With r2SCAN meta-GGA, we obtain for SrZrSe3 in P63/mmc a cell length a of 7.093 Å, a cell length c of 6.408 Å, a ρ_calc of 4.945 g/cm3, a ⟨d_NN⟩ of 2.850 Å, a minimum first-shell distance around Zr of 2.676 Å and a longest center-to-vertex distance in the Zr coordination polyhedron of 2.676 Å.
Calculations on NbP in P-6m2 with DFT (PBE) yield an average DOS within approximately ±0.2 eV of the Fermi level of 0.262 states/eV per atom and a mean magnitude of the group velocity on the Fermi surface of 3.096 10⁵ m/s.
With PET-MAD-S 1.6 (machine-learned potential), we obtain for Cd3S2Se in C2/m (-3.6% biaxial strain in the (001) plane, other dimensions held) a strain energy per atom of 32.77 meV atom⁻¹ and a mean in-plane stress (negative in compression) of -7.506 GPa.
Calculations on W3Al in Pm-3n with PET-OMAD-S (machine-learned potential) yield a Hill shear modulus of 128.9 GPa, a VRH Young's modulus of 329.4 GPa, an elastic tensor component C11 of 483.0 GPa, an elastic tensor component C12 of 129.4 GPa, an elastic tensor component C44 of 104.1 GPa and a polycrystalline Poisson's ratio ν (Hill average) of 0.278.